Simulation summary

orthorhombic PbSnSe<sub>3</sub> (lead tin selenide) (space group Pnma, No. 62) by r²SCAN+rVV10 => magnetization M 0.00 μB/atom
LiScO2 (space group I41/amd) by HSE => magnetization M 0.00 μB/atom
tetragonal Ba<sub>2</sub>MnSi<sub>2</sub>O<sub>7</sub>Cl (space group P4bm, No. 100) by HSE => magnetization M 0.00 μB/atom
orthorhombic Li<sub>2</sub>HgSnSe<sub>4</sub> (lithium mercury tin selenide) (space group Pmn2<sub>1</sub>, No. 31) by r²SCAN+rVV10 => magnetization M 0.00 μB/atom
VMo2N4 (space group P21212) by r²SCAN => magnetization M 0.00 μB/atom
orthorhombic dinickel silicide by r²SCAN => magnetization M 0.00 μB/atom
trigonal Na<sub>2</sub>LaTi<sub>2</sub>RuO<sub>9</sub> (space group P-3c1, No. 165) by r²SCAN+U => magnetization M 0.00 μB/atom
trigonal Ca<sub>3</sub>Zn<sub>2</sub>S<sub>5</sub> (calcium zinc sulfide) (space group P3m1, No. 156) by r²SCAN => magnetization M 0.00 μB/atom